DFT results

With DFT-PBE, we obtain for orthorhombic SrCuO₂ a largest site-resolved magnetic moment of 0.26 μ_B, a saturation magnetization of 0.00 T and an energy gain of the FM state over the most stable alternative spin configuration of -6 meV per magnetic atom. Calculations on Li₅MgSe (P4/mmm) with DFT (r2SCAN) yield a largest site-resolved magnetic moment of 0.02 μ_B, a saturation magnetization of 0.02 T and an absolute spin polarisation at the Fermi level of 48 %. With DFT (r2SCAN), we obtain for SrCo₂Ge₂O₇ (Cmcm) a largest site-resolved magnetic moment of 2.42 μ_B, a saturation magnetization of 0.00 T and an energy gain of the FM state over the most stable alternative spin configuration of -24 meV per magnetic atom. Calculations on Ba₃SnN (P4/mmm) with DFT (r2SCAN) (remark: the magnetic order is undecided) yield a largest site-resolved magnetic moment of 0.33 μ_B, a saturation magnetization of 0.06 T, an absolute spin polarisation at the Fermi level of 62 % and an energy gain of the FM state over the most stable alternative spin configuration of 0.2 meV per magnetic atom. With DFT (r2SCAN), we obtain for TlCrGeS₄ (P2/m) a largest site-resolved magnetic moment of 2.68 μ_B, a saturation magnetization of 0.00 T and an energy gain of the FM state over the most stable alternative spin configuration of -37 meV per magnetic atom. Calculations on Lu₃MnPd₄ (Im-3m) with DFT (r2SCAN) yield a largest site-resolved magnetic moment of 4.28 μ_B, a saturation magnetization of 0.00 T, an absolute spin polarisation at the Fermi level of 0.0 % and an energy gain of the FM state over the most stable alternative spin configuration of -114.8 meV per magnetic atom. With DFT (r2SCAN), we obtain for KPtAg (P4/mmm) (remark: the magnetic order is undecided) a largest site-resolved magnetic moment of 0.25 μ_B, a saturation magnetization of 0.04 T, an absolute spin polarisation at the Fermi level of 82 % and an energy gain of the FM state over the most stable alternative spin configuration of 1 meV per magnetic atom. With DFT (r2SCAN), we obtain for FePtP₄ (P2₁/c) a largest site-resolved magnetic moment of 1.06 μ_B, a saturation magnetization of 0.00 T, an absolute spin polarisation at the Fermi level of 0.0 % and an energy gain of the FM state over the most stable alternative spin configuration of -38 meV per magnetic atom. Calculations on RuIrO4 (Cmmm) with DFT (r2SCAN) yield a largest site-resolved magnetic moment of 0.50 μ_B, a saturation magnetization of 0.00 T, an absolute spin polarisation at the Fermi level of 0.0 % and an energy gain of the FM state over the most stable alternative spin configuration of -16 meV per magnetic atom. Calculations on Lu3ZnC (Pm-3m) with DFT-PBEsol yield a largest site-resolved magnetic moment of 0.18 μ_B, a saturation magnetization of 0.11 T and an absolute spin polarisation at the Fermi level of 52 %. Calculations on Ba2GaSn (Amm2) with DFT (r2SCAN) yield a largest site-resolved magnetic moment of 0.12 μ_B, a saturation magnetization of 0.05 T, an absolute spin polarisation at the Fermi level of 39 % and an energy gain of the FM state over the most stable alternative spin configuration of 13 meV per magnetic atom. Calculations on V₃S₈ (P-3m1) with DFT (r2SCAN) (remark: the magnetic order is undecided) yield a largest site-resolved magnetic moment of 0.34 μ_B, a saturation magnetization of 0.05 T, an absolute spin polarisation at the Fermi level of 5 % and an energy gain of the FM state over the most stable alternative spin configuration of -0.3 meV per magnetic atom.